Simulation summary

Compound	System	Theory	Remark	Result
elemental silicon	defect pair of substitutional Ge and substitutional S, q = 0	r2SCAN	such values missed their lab check; one k-point can split like atoms by about 0.3 eV; the frozen core may make Si's shifts 10 to 20% too large	Si 2p ΔBE (initial state, defective minus perfect crystal, 2-atom average at 5.0 Å from the defect center) 0.06 eV
surface-bound CCCCC on silicon-terminated tetragonal MoSi₂(112)	-	r2SCAN+rVV10//rev-vdW-DF2	the same calculation in rev-vdW-DF2 missed its lab check; the surface itself rearranges	energy of formation from CH₄(g) and H₂(g) 9.41 eV
gas-phase dissociative ionization e⁻ + CrMe2 → CrMe⁺ + CH3 + 2 e⁻	-	CCSD(T)//ωB97X-D3(BJ)	not checked against measurements	0 K thermochemical limit for the reaction 9.36 eV
otherwise H-passivated Si(001)-2×1 surface	reaction Si2H6(g) → SiH3* + SiH3* (dissociative adsorption) at neighbouring atoms of two dimers in one row (bare Ge and bare Ge), 2.36 nm² slab cell	transition-state theory on RPBE//r2SCAN+rVV10	r2SCAN+rVV10 missed its lab check on barriers	log10 of the reaction rate per free site in s⁻¹ from the gas at 1 Torr and 400 °C -3.5; log10 of the reaction rate per free site in s⁻¹ from the gas at 1 Torr and 600 °C -2.3; log10 of the reaction rate per free site in s⁻¹ from the gas at 1 Torr and 800 °C -1.5; log10 of the reaction rate per free site in s⁻¹ from the gas at 1 Torr and 1000 °C -1.0
reactant complex of the gas-phase oxidative addition Ru(cymene) + HI → RuH(cymene)I	triplet; cymene: p-cymene	ωB97X-D3(BJ) (ωB97X-V for some structures)	-	ΔS(298 K, 1 bar) relative to separated reactants -133.0 J/(mol K)
isolated neutral F–Ni atom pair	for the lowest-energy unrestricted determinant found	scalar-relativistic Hartree-Fock	unlike r2SCAN's	number of excess majority-spin electrons at a distance of 1.4 Å 3; number of excess majority-spin electrons at a distance of 1.5 Å 3
amorphous indium zinc oxide with an atomic In:Zn ratio of 2:1	In atom (with a share of the trapped electrons; neighbours O at 2.16, 2.17, 2.31 and 2.36 Å; nearest metal In at 3.04 Å; 2.89 Å from the defect) at interstitial H (charge -1; as a hydroxyl; nearest metals In at 2.3 Å, Zn at 2.3 Å, In at 2.4 Å, In at 2.5 Å and In at 2.9 Å)	HSE06 ΔSCF on r2SCAN geometries	not checked against measurements; a learned potential made the glass; it may ionize in a larger cell; metals trap two of the electrons, and in HSE06 such forms are almost never as stable as charge +1; includes a lasting rearrangement of the glass; without the cell's charged background, about 0.2 eV higher per unit of positive charge	In 3d binding energy relative to the average for indium in the defect-free film -0.78 eV
Au at the coincidence interface of Cu(111) with β-Si3N4(0001)	one solute atom per 0.50 nm², matched at 9:1 surface cells, rotated by 0°, Si3N4 strained by -0.3% and -0.3%	r2SCAN	this method missed its lab check; an idealized interface, with no sites tried inside the Si3N4; may not be fully relaxed; the conductor would break within itself first; the fracture surfaces are metastable; includes a transfer of charge that parted faces wouldn't have	Rice-Wang strengthening energy per solute atom (positive = strengthening, negative = embrittling), solute remaining on the Si₃N₄ surface 0.98 eV; change in ideal work of separation per unit area on solute segregation, solute remaining on the Si₃N₄ surface 0.32 J/m^2
product complex for the gas-phase ligand-exchange reaction TaI₅ + Al(CH₃)₃ → Ta(CH₃)I₄ + Al(CH₃)₂I	calculated as a singlet	ωB97M-V//ωB97X-D3(BJ)	not checked against measurements	ΔH(298 K) relative to separated reactants -110.2 kJ mol⁻¹
Al₂O₃(0001) (α phase, clean surface)	Cl atom (bonded to Al of the surface) of the adsorbed product of the step SiMe3Cl → SiMe3* + Cl*, at a coverage of 0.73/nm²	PBEsol ΔSCF on r2SCAN+rVV10 geometries	not checked against measurements; the product may have lower forms	Cl 2p3/2 XPS chemical shift from Cl bound to Si in gas-phase chlorotrimethylsilane (TMSCl) -2.21 eV
Σ5 (310)[001] symmetric tilt grain boundary in rock-salt MgO	-	PBEsol	from thin grains and few k-points, so it can be tenths of an eV off	highest occupied level minus bulk valence band maximum 0.01 eV; lowest empty level relative to the bottom of the bulk conduction band -1.10 eV
isolated neutral P–Ar atom pair	lowest electronic state found, head-on collision, vs. center-of-mass energy	scalar-relativistic PBE0	not checked against measurements	r_min(E = 1 eV) 2.440 Å; r_min(E = 3 eV) 1.895 Å; r_min(E = 10 eV) 1.506 Å; r_min(E = 30 eV) 1.236 Å; r_min(E = 100 eV) 0.954 Å; r_min(E = 300 eV) 0.668 Å